Calculated properties

At the GGA-PBEsol level, Zr5TaRu8AlGa in P2/m shows a density of states within about 0.4 eV of the Fermi level of 0.282 states/eV per atom, a highest zone-centre vibration of the computed cell of 308.0 cm⁻¹ and an energy of mixing from Zr5TaRu8Ga2 and Zr5TaRu8Al2 in the P2/m structure of -0.294 meV/atom.
At the r2SCAN meta-GGA level, a neutral H interstitial in Na2LiIrCl6 in R3 (40-atom cell) (remark: doubtful: the result may have an error that comes from the set-up or the analysis) shows a largest spin moment on one atom of 0.316 μB.
At the r2SCAN meta-GGA level, the (100) surface of LaRh2Si2N in I4/mmm (8.0 Å film) shows a surface energy of 1.87 J/m2.
At the GGA-PBEsol level, a Bi-on-Hg substitution (Bi_{Hg}) in HgTe in P3221 (1 out of 12) shows a substitution energy of 0.34 eV.
At the MGGAC level, ordered Hf0.5Ti0.5PtSe3Te in P1 (remark: doubtful: the average over energy may be far from the value at the Fermi level itself, and can even change the other way) shows a density of states within about 0.4 eV of the Fermi level of 0.165 states/eV per atom.
According to HISS+SOC, AgCdGaTe3 in Cm has a computed smallest direct gap of 0.834 eV and a hole mass (harmonic mean over directions) of 0.177 m_e.
According to HSE06 hybrid DFT, a neutral Pd-site vacancy (V_{Pd}) in Zr3Pd2Zn7 in C2/m (36-atom cell, μ_i = μ_i(pure element)) (remark: doubtful: it includes the strain energy of another functional's geometry) has a defect formation energy of 1.93 eV.
According to r2SCAN meta-GGA, a Rh-on-Si substitution (Rh_{Si}) in Si2CN4 in Aea2 (6.25% Rh doping) has a net spin moment of the cell of 1 μB and a largest spin moment on one atom of 0.400 μB.
According to optB88-vdW, a neutral Ti-on-Zr antisite in ZrTiZn4 in F-43m (24-atom cell) has a density of states within about 0.4 eV of the Fermi level of 0.703 states/eV per atom, a spin polarisation near the Fermi level of -16.28 %, a net spin moment of the cell of 8.722 μB and a largest spin moment on one atom of 1.040 μB.
At the BLYP level, Sr2YScAg2S2Se4 in C2/m shows a volume of 25.9 Å³/atom.
At the PET-OMat-S (machine-learned potential) level, the (101) facet of Zr4CoGa in P4/mcc (film thickness 6.2 Å) shows a surface energy of 1.55 J/m2.
According to SOGGA11, neutral antisite Au on the Ag sublattice (Au_{Ag}) in Au5Ag4Zn4 in P-1 (26-atom supercell) (remark: doubtful) has a density of states within about 0.4 eV of the Fermi level of 0.307 states/eV per atom.
According to HSE06 hybrid DFT, a neutral Sc-on-Hf antisite in ScHf2B6 in P-31m (27-atom cell, from the pure elements) (remark: doubtful: it includes the strain energy of another functional's geometry) has a defect formation energy of 0.77 eV.
According to HSE03, the (010) facet of MgSn2Sb2 in Cmc21 (film thickness 8.6 Å) (remark: doubtful: this k-mesh is coarse for a metal) has an ionization energy of 4.52 eV.
At the r2SCAN meta-GGA level, Ni7Zn3 in C2/m (remark: doubtful) shows a lowest optical phonon at the zone centre (negative if imaginary) of 101.6 cm⁻¹.
At the DFT-LDA level, the (11-20) surface of CsNaCd2Sb2 in P-3m1 (7.3 Å film) (remark: doubtful: it includes the strain energy of another functional's geometry) shows a surface energy of 0.45 J/m2.
At the r2SCAN meta-GGA level, a Nb-on-Ta substitution (Nb_{Ta}) (site 1 of 2) in K2NaTa3O9 in P-3m1 (1 out of 6) shows a lattice constant a of 5.626 Å.
According to HSE12, neutral Cu in an interstitial position (Cu_{i}) in MnCr2GeS6 in R3 (30-atom supercell) has a computed widest gap near the Fermi level of 0.317 eV, a computed gap between filled and empty levels of 0.000 eV, a net spin moment of the cell of 31.98 μB and a largest spin moment on one atom of 4.476 μB.
According to GGA-PBEsol, ordered In0.6Al0.4As0.2Sb0.8 in C2 has a transverse speed of sound in a polycrystal of 2.205 km/s and an elastic Debye temperature of 233.4 K.
At the r2SCAN+D3(BJ)-ATM level, the (110) facet of AgCu4Zn5 in P4/mmm (film thickness 4.0 Å) (remark: doubtful) shows a density of states within about 0.2 eV of the Fermi level of 0.319 states/eV per atom.
At the r2SCAN meta-GGA level, the (001) surface of Pd2Ni in Immm (12.2 Å film) shows a computed band gap of 0.00 eV.
According to vdW-DF-C09, ZrCoSi in Pnma has a density of states within about 0.4 eV of the Fermi level of 0.709 states/eV per atom.
According to WC, Au substituting for Ni (next to 4 C) in CsNiC2N2Cl in I4/mmm (1 in 4) (remark: doubtful) has a computed widest gap near the Fermi level of 0.469 eV and a computed gap between filled and empty levels of 0.000 eV.
According to r2SCAN+D3(BJ), a Cl-on-F substitution (Cl_{F}) in Sr3SeF3 in R-3 (1 out of 12) has a computed widest gap near the Fermi level of 2.274 eV and a computed gap between filled and empty levels of 1.075 eV.